{"formula": "H2O adsorbed on Mo(111)", "xc": "detailed balance with unit sticking on RPBE//rev-vdW-DF2", "remark": "the same calculation in rev-vdW-DF2 missed its lab check on binding energies", "log10 of the thermal desorption rate constant k_des in s⁻¹ at 200 °C": 11.2, "log10 of the thermal desorption rate constant k_des in s⁻¹ at 300 °C": 11.8, "log10 of the thermal desorption rate constant k_des in s⁻¹ at 400 °C": 12.2}
{"formula": "SiH2F2 adsorbed on Si-terminated tetragonal MoSi2(112)", "xc": "detailed balance with unit sticking on r²SCAN+rVV10//rev-vdW-DF2", "remark": "the same calculation in rev-vdW-DF2 missed its lab check on binding energies", "log10 of the thermal desorption rate constant k_des in s⁻¹ at 200 °C": 12.7, "log10 of the thermal desorption rate constant k_des in s⁻¹ at 300 °C": 13.0, "log10 of the thermal desorption rate constant k_des in s⁻¹ at 400 °C": 13.2}
{"formula": "chd adsorbed on Ru(0001)", "case": "chd: 1,3-cyclohexadiene", "xc": "detailed balance with unit sticking on RPBE//rev-vdW-DF2", "remark": "the same calculation in rev-vdW-DF2 missed its lab check on binding energies", "log10 of the thermal desorption rate constant k_des in s⁻¹ at 200 °C": 10.3, "log10 of the thermal desorption rate constant k_des in s⁻¹ at 300 °C": 11.6, "log10 of the thermal desorption rate constant k_des in s⁻¹ at 400 °C": 12.6}
{"formula": "SiHBr3 adspecies on the Si termination of C54 TiSi2(111)", "xc": "detailed balance with unit sticking on rev-vdW-DF2", "remark": "this method missed its lab check on binding energies; some starts fell apart, so it may be short-lived", "log10 of the thermal desorption rate constant k_des in s⁻¹ at 200 °C": 12.5, "log10 of the thermal desorption rate constant k_des in s⁻¹ at 300 °C": 13.2, "log10 of the thermal desorption rate constant k_des in s⁻¹ at 400 °C": 13.6}
{"formula": "N(CH3)3 adsorbed on Rh(111)", "xc": "detailed balance with unit sticking on r²SCAN+rVV10//rev-vdW-DF2", "remark": "the same calculation in rev-vdW-DF2 missed its lab check on binding energies; the slab's lower magnetic state isn't used", "log10 of the thermal desorption rate constant k_des in s⁻¹ at 200 °C": 0.7, "log10 of the thermal desorption rate constant k_des in s⁻¹ at 300 °C": 3.5, "log10 of the thermal desorption rate constant k_des in s⁻¹ at 400 °C": 5.4}
{"formula": "surface-bound F atom on Si-terminated Mo5Si3(110)", "xc": "detailed balance with unit sticking on optB88-vdW//rev-vdW-DF2", "remark": "the same calculation in rev-vdW-DF2 missed its lab check on binding energies", "log10 of the thermal desorption rate constant k_des in s⁻¹ at 200 °C": -38.4, "log10 of the thermal desorption rate constant k_des in s⁻¹ at 300 °C": -29.2, "log10 of the thermal desorption rate constant k_des in s⁻¹ at 400 °C": -22.7}
{"formula": "CO2 adsorbed on Ir(111)", "xc": "detailed balance with unit sticking on r²SCAN+rVV10//rev-vdW-DF2", "remark": "the same calculation in rev-vdW-DF2 missed its lab check on binding energies", "log10 of the thermal desorption rate constant k_des in s⁻¹ at 200 °C": 11.4, "log10 of the thermal desorption rate constant k_des in s⁻¹ at 300 °C": 11.7, "log10 of the thermal desorption rate constant k_des in s⁻¹ at 400 °C": 11.9}